- Zr2As (I4/mmm): r2SCAN absorption of a small sphere in water (400 to 700 nm) 18 μm²/μm³, absorption of a small sphere in water (700 to 1350 nm) 4.8 μm²/μm³
- cubic TbH3: r2SCAN absorption of a small sphere in water (400 to 700 nm) 13 μm²/μm³, absorption of a small sphere in water (700 to 1350 nm) 3.5 μm²/μm³
- ordered Hf0.2Ti0.8Se2 (P-3m1): r2SCAN+rVV10 absorption of a small sphere in water (400 to 700 nm) 15 μm²/μm³, absorption of a small sphere in water (700 to 1350 nm) 3.6 μm²/μm³
- Pt4GaSb (P4/mmm): r2SCAN absorption of a small sphere in water (400 to 700 nm) 19 μm²/μm³, absorption of a small sphere in water (700 to 1350 nm) 5.5 μm²/μm³